{"compound": "orthorhombic Ti2ZrBa3O9", "space_group": "Pmm2, orthorhombic", "system": "shear strain of +3.38% between the [100] and [010] directions", "method": "r²SCAN", "remark": "doubtful: the cell may not be fully relaxed", "electron band mass [mₑ]": 0.81}
{"compound": "orthorhombic Al2GaB3N6", "space_group": "Amm2, orthorhombic", "method": "PBE+D3(BJ)", "electron band mass [mₑ]": 0.48}
{"compound": "hexagonal Al2GaN3", "space_group": "P63mc, hexagonal", "system": "shear strain of +3.6% between the [1-100] and [0001] directions", "method": "GLLB-SC", "electron band mass [mₑ]": 0.27}
{"compound": "orthorhombic ordered Ge0.5Sn0.25Si0.25O2", "space_group": "Pmmm, orthorhombic", "system": "same cell size and shape as Hf2SnSiO8", "method": "r²SCAN", "electron band mass [mₑ]": 0.16}
{"compound": "tetragonal PbMgO2", "space_group": "P4mm, tetragonal", "method": "r²SCAN+rVV10", "electron band mass [mₑ]": 0.56}
{"compound": "rhombohedral Mg3FeS8", "space_group": "R-3, rhombohedral", "method": "PBE", "electron band mass [mₑ]": 1.44}
{"compound": "tetragonal ordered Hf0.5Zr0.5O2", "space_group": "P-4m2, tetragonal", "method": "PW91", "electron band mass [mₑ]": 0.86}
{"compound": "tetragonal ordered Sn0.2Si0.8C", "space_group": "I-4m2, tetragonal", "method": "PBEsol+D3", "electron band mass [mₑ]": 0.29}
{"compound": "tetragonal NbScO4", "space_group": "P-4m2, tetragonal", "system": "external pressure of 12 GPa", "method": "PBE", "remark": "doubtful", "electron band mass [mₑ]": 0.58}
{"compound": "Na2PtC2", "space_group": "P-3m1", "method": "TPSS", "electron band mass [mₑ]": 0.14}
{"compound": "BaTiO3", "space_group": "I4/m", "system": "+2% biaxial strain in the (001) plane, other dimensions held", "method": "r²SCAN", "remark": "doubtful", "electron band mass [mₑ]": 3.12, "expt.": "BaTiO3 (P4mm): electron mass = 6.5 m_e (n-type)"}
{"compound": "tetragonal ZnGeO2", "space_group": "P4/nmm, tetragonal", "method": "LDA", "electron band mass [mₑ]": 0.50}
{"compound": "tetragonal GeWO5", "space_group": "I4mm, tetragonal", "method": "PBE", "electron band mass [mₑ]": 1.14}
{"compound": "cubic GeC7", "space_group": "P-43m, cubic", "system": "+1% isotropic strain within the (001) plane", "method": "r²SCAN", "electron band mass [mₑ]": 0.40}
{"compound": "rhombohedral PbSrSbI", "space_group": "R3m, rhombohedral", "method": "optB88-vdW", "electron band mass [mₑ]": 0.28}
{"compound": "orthorhombic ordered YTa0.5Nb0.5O4", "space_group": "C222, orthorhombic", "system": "[001] axis strained uniaxially by +2.4%", "method": "PBE", "remark": "doubtful", "electron band mass [mₑ]": 0.50}